DFT results

cubic Sc6In2O (Fm-3m, No. 225) by rev-vdW-DF2 -> calculated band gap 0.00 eV
cubic ScMoV4 (F-43m, No. 216) by PET-OMat-S (machine-learned potential) -> elastic constant C11 132.4 GPa, elastic constant C12 147.8 GPa, elastic constant C44 13.15 GPa